Simulation summary

Crystal, System, Theory, Remark, Result
the reaction SiH2Cl* → SiH2* + Cl* on Co/Si-terminated CoSi(100), -, harmonic transition-state theory on RPBE//rev-vdW-DF2, -, "log10 of the rate constant of the forward reaction in s⁻¹ at 200 °C 11.5; log10 of the rate constant of the forward reaction in s⁻¹ at 300 °C 11.7; log10 of the rate constant of the forward reaction in s⁻¹ at 400 °C 11.9; log10 of the reverse rate constant in s⁻¹ at 300 °C, per site at unit coverages 12.3"
CH3OH* → CH2OH* + H* on the Si-terminated tetragonal MoSi2(112) surface, -, harmonic transition-state theory on optB88-vdW//rev-vdW-DF2, the same calculation in rev-vdW-DF2 missed its lab check on barriers, "log10 of the rate constant of the forward reaction in s⁻¹ at 200 °C -4.4; log10 of the rate constant of the forward reaction in s⁻¹ at 300 °C -1.4; log10 of the rate constant of the forward reaction in s⁻¹ at 400 °C 0.7; log10 of the reverse rate constant in s⁻¹ at 300 °C, per site at unit coverages -5.6; common logarithm of the reaction probability per molecule striking the surface from the gas at 300 °C -12.0"
reaction MoCp2Cl* → MoCp2* + Cl* on Mo(110), -, harmonic transition-state theory on RPBE//rev-vdW-DF2, "the barrier may be far too high, as the path may not begin at the reactant's lowest pose", "log10 of the rate constant of the forward reaction in s⁻¹ at 200 °C 11.3; log10 of the rate constant of the forward reaction in s⁻¹ at 300 °C 11.8; log10 of the rate constant of the forward reaction in s⁻¹ at 400 °C 12.1; log10 of the reverse rate constant in s⁻¹ at 300 °C, per site at unit coverages 5.3"
the reaction SiHBr3* → SiBr3* + H* on Si-terminated C54-TiSi2(111), -, harmonic transition-state theory on rev-vdW-DF2, "this method missed its lab check on barriers; no saddle, as the path falls straight to the products", "log10 of the rate constant of the forward reaction in s⁻¹ at 200 °C 13.0; log10 of the rate constant of the forward reaction in s⁻¹ at 300 °C 13.1; log10 of the rate constant of the forward reaction in s⁻¹ at 400 °C 13.1; log10 of the reverse rate constant in s⁻¹ at 300 °C, per site at unit coverages 5.1; common logarithm of the reaction probability per molecule striking the surface from the gas at 300 °C -0.4"
Mo(NH3)Br4* → MoBr4* + NH3* on the Mo/N-terminated β-Mo2N(001) surface, -, harmonic transition-state theory on RPBE//rev-vdW-DF2, no saddle was found on the path, log10 of the rate constant of the forward reaction in s⁻¹ at 200 °C 9.8; log10 of the rate constant of the forward reaction in s⁻¹ at 300 °C 11.1; log10 of the rate constant of the forward reaction in s⁻¹ at 400 °C 12.1
reaction Co(Me-amd)* → Co* + Me-amd* on Al/Co-terminated CoAl(110), "Me-amd: N,N'-dimethylacetamidinate", harmonic transition-state theory on optB88-vdW//rev-vdW-DF2, the same calculation in rev-vdW-DF2 missed its lab check on barriers; the program warned about an electronic state, "log10 of the rate constant of the forward reaction in s⁻¹ at 200 °C 11.0; log10 of the rate constant of the forward reaction in s⁻¹ at 300 °C 11.4; log10 of the rate constant of the forward reaction in s⁻¹ at 400 °C 11.6; log10 of the reverse rate constant in s⁻¹ at 300 °C, per site at unit coverages 8.9"
scission of PtI2* into PtI* and I* on the (011) face of PtSi terminated by Si (axes b < a < c), -, harmonic transition-state theory on RPBE//rev-vdW-DF2, -, "log10 of the rate constant of the forward reaction in s⁻¹ at 200 °C 10.7; log10 of the rate constant of the forward reaction in s⁻¹ at 300 °C 11.0; log10 of the rate constant of the forward reaction in s⁻¹ at 400 °C 11.2; log10 of the reverse rate constant in s⁻¹ at 300 °C, per site at unit coverages 6.6"
reaction Ti(CH3C(CH2)CH3)CpCl2* → TiCpCl2* + CH3C(CH2)CH3* on Al-terminated Al3Ti(110), -, harmonic transition-state theory on optB88-vdW//rev-vdW-DF2, "the same calculation in rev-vdW-DF2 missed its lab check on barriers; the barrier may be far too high, as the path may not begin at the reactant's lowest pose", "log10 of the rate constant of the forward reaction in s⁻¹ at 200 °C 9.8; log10 of the rate constant of the forward reaction in s⁻¹ at 300 °C 10.6; log10 of the rate constant of the forward reaction in s⁻¹ at 400 °C 11.2; log10 of the reverse rate constant in s⁻¹ at 300 °C, per site at unit coverages 1.4"
adsorbate reaction HF* + O* ⟶ OH* + F* on the (211) surface of iridium, -, harmonic transition-state theory on rev-vdW-DF2, this method missed its lab check on barriers, "base-10 logarithm of the per-site forward rate constant in s⁻¹ at 200 °C and unit coverages 11.1; base-10 logarithm of the per-site forward rate constant in s⁻¹ at 300 °C and unit coverages 11.1; base-10 logarithm of the per-site forward rate constant in s⁻¹ at 400 °C and unit coverages 11.0; log10 of the reverse rate constant in s⁻¹ at 300 °C, per site at unit coverages 7.8"
reaction Ti(N(CH3)2)2Cl2* → Ti(CH3NCH2)(N(CH3)2)Cl2* + H* on Al-terminated γ-TiAl(110), -, harmonic transition-state theory on r2SCAN+rVV10//rev-vdW-DF2, the same calculation in rev-vdW-DF2 missed its lab check on barriers; the slab's lower magnetic state isn't used, "log10 of the rate constant of the forward reaction in s⁻¹ at 200 °C 0.1; log10 of the rate constant of the forward reaction in s⁻¹ at 300 °C 2.5; log10 of the rate constant of the forward reaction in s⁻¹ at 400 °C 4.1; log10 of the reverse rate constant in s⁻¹ at 300 °C, per site at unit coverages 0.8; common logarithm of the reaction probability per molecule striking the surface from the gas at 300 °C 0.0"
AlH(CH3)* → Al(CH3)* + H* on the Al-terminated RuAl(100) surface, -, harmonic transition-state theory on r2SCAN+rVV10//rev-vdW-DF2, the same calculation in rev-vdW-DF2 missed its lab check on barriers, "log10 of the rate constant of the forward reaction in s⁻¹ at 200 °C -0.2; log10 of the rate constant of the forward reaction in s⁻¹ at 300 °C 2.1; log10 of the rate constant of the forward reaction in s⁻¹ at 400 °C 3.7; log10 of the reverse rate constant in s⁻¹ at 300 °C, per site at unit coverages 10.5"
surface reaction AlF(ads) + H(ads) → Al(ads) + HF(ads) on Al/Ir-terminated IrAl(110), -, harmonic transition-state theory on RPBE//rev-vdW-DF2, no saddle was found on the path, base-10 logarithm of the per-site forward rate constant in s⁻¹ at 200 °C and unit coverages -16.1; base-10 logarithm of the per-site forward rate constant in s⁻¹ at 300 °C and unit coverages -10.9; base-10 logarithm of the per-site forward rate constant in s⁻¹ at 400 °C and unit coverages -7.3
"transfer of a 1,3-cyclohexadiene ligand from adsorbed RhO(chd) to the Rh(211) surface to leave adsorbed RhO", "chd: 1,3-cyclohexadiene", harmonic transition-state theory on r2SCAN+rVV10//rev-vdW-DF2, "the same calculation in rev-vdW-DF2 missed its lab check on barriers; the barrier may be too low, as DFT didn't follow the whole path; the slab's lower magnetic state isn't used", "log10 of the rate constant of the forward reaction in s⁻¹ at 200 °C 11.1; log10 of the rate constant of the forward reaction in s⁻¹ at 300 °C 11.4; log10 of the rate constant of the forward reaction in s⁻¹ at 400 °C 11.5; log10 of the reverse rate constant in s⁻¹ at 300 °C, per site at unit coverages 6.2"
CH3NH* → CH3* + NH* step on ruthenium/silicon-terminated CsCl-type RuSi(110), -, harmonic transition-state theory on r2SCAN+rVV10//rev-vdW-DF2, the same calculation in rev-vdW-DF2 missed its lab check on barriers, "log10 of the rate constant of the forward reaction in s⁻¹ at 200 °C -4.5; log10 of the rate constant of the forward reaction in s⁻¹ at 300 °C -1.4; log10 of the rate constant of the forward reaction in s⁻¹ at 400 °C 0.8; log10 of the reverse rate constant in s⁻¹ at 300 °C, per site at unit coverages -3.7"
"loss of one H atom from adsorbed CH3NHCH2 to the Ru(10-11) surface, leaving CH3NHCH* and H*", -, harmonic transition-state theory on optB88-vdW//rev-vdW-DF2, the same calculation in rev-vdW-DF2 missed its lab check on barriers, "log10 of the rate constant of the forward reaction in s⁻¹ at 200 °C 9.9; log10 of the rate constant of the forward reaction in s⁻¹ at 300 °C 10.5; log10 of the rate constant of the forward reaction in s⁻¹ at 400 °C 10.9; log10 of the reverse rate constant in s⁻¹ at 300 °C, per site at unit coverages 7.0"
the reaction cyclo[CH(O)CHCHCHCHCHCHCH]* + O* → cyclo[C(O)CHCHCHCHCHCHCH]* + OH* on Cu(111), -, harmonic transition-state theory on RPBE//rev-vdW-DF2, -, "base-10 logarithm of the per-site forward rate constant in s⁻¹ at 200 °C and unit coverages 9.1; base-10 logarithm of the per-site forward rate constant in s⁻¹ at 300 °C and unit coverages 9.9; base-10 logarithm of the per-site forward rate constant in s⁻¹ at 400 °C and unit coverages 10.4; log10 of the reverse rate constant in s⁻¹ at 300 °C, per site at unit coverages -0.2"